Task: estimate the CAM-B3LYP result for InSrPbSbO₆ [F4̄3m].
Answer: calculated band gap 6.30 eV

Task: estimate the PBEsol result for IrSi [P21/c] (-2.4% biaxial strain in the (001) plane).
Answer: calculated band gap 0.00 eV

Task: estimate the HSE06+D3(BJ) result for Cu2RhBr6 [R-3].
Answer: calculated band gap 0.00 eV

Task: estimate the rev-vdW-DF2 result for ZrTiS4 [C2/m].
Answer: calculated band gap 0.20 eV